Simulation summary

V_Si defect in the near-interface region of SiO2-on-Si0.5Ge0.5(001) with Si0.5Ge0.5 pseudomorphically strained to Si, 2.2 Å from interface 1 on the Si0.5Ge0.5 side, at a site with 2 Ge and 2 Si nearest neighbours
functional: HSE06 hybrid DFT
remark: one site in one model; this method missed its lab check
Et − Ev (-1/-2), Si0.5Ge0.5: 0.68 eV
E_CBM(Si0.5Ge0.5) − ε(-1/-2): 0.05 eV
-1/-2 trap level above the valence band edge of amorphous SiO2: 4.67 eV
trap depth below the conduction band of amorphous SiO2, -1/-2 transition: 2.80 eV

a Ge vacancy near the interface of pseudomorphic Si0.5Ge0.5 on Si(001), 7.7 Å into the Si0.5Ge0.5 from interface 1, at a site bonded to 3 Ge + 1 Si
functional: r2SCAN meta-GGA
remark: one site in one model; a nearby site is lower; a lower state of another sort isn't counted; the same calculation in HSE06 missed its lab check
Et − Ev (0/-1), Si0.5Ge0.5: 0.10 eV

O_i near the HfO2/SiO2/Si0.5Ge0.5(001) interface (Si0.5Ge0.5 strained to Si), a-SiO2 region, 0.1 Å from interface 1 (top face of Si0.5Ge0.5(001) facing SiO2), 2×Si at q = 0, 2×Si at q = -2
functional: HSE06 hybrid DFT
remark: one site in one model; one charge is only metastable; the defect moves or rebonds away from this site; not converged with the cell's size; this method missed its lab check
Et − Ev (0/-2), Si0.5Ge0.5: 1.42 eV
E_CBM(Si0.5Ge0.5) − ε(0/-2): -0.68 eV
0/-2 trap level above the valence band edge of amorphous SiO2: 5.90 eV
trap depth below the conduction band of amorphous SiO2, 0/-2 transition: 1.57 eV
0/-2 trap level above the valence band edge of amorphous HfO2: 5.12 eV
trap depth below the conduction band of amorphous HfO2, 0/-2 transition: 0.43 eV